Computed values

monoclinic Hf₂Te [C2/m]
functional: r2SCAN+rVV10
bulk modulus: 89 GPa

M'-type LuTaO₄
functional: r²SCAN
bulk modulus: 135 GPa